Q: What does DD-PBE0 on HSE06 geometries give for substitutional iron (Fe(Si)) in diamond cubic Si (charge +1, spin 3/2, about Cs symmetry, nucleus: Fe with 4 Si at 2.36 to 2.43 Å, part of the defect and with the most spin) (remark: not fully relaxed; may be spin-contaminated; not a gapped ground state in this method; sensitive to the k-mesh)?
A: The spin density integrated over the atom's Voronoi cell is 2.622 electrons.

Task: estimate the HSE06 hybrid DFT result for the carbon–phosphorus complex (Cᵢ–P(Si)) in 4H-SiC (P6₃mc) (4H polytype, charge 0, spin 1/2, on the hexagonal site of Si, about Cs symmetry, nucleus: P with 4 C at 1.67 to 1.82 Å, part of the defect, 1.67 Å from the atom with the most spin).
Answer: spin density integrated over the atom's Voronoi cell 0.037 electrons, spin-up minus spin-down s occupation in the atom's PAW sphere -0.003 electrons, atomic p spin population ρp (PAW sphere) -0.009 electrons and integrated d spin density inside the atomic PAW sphere 0.035 electrons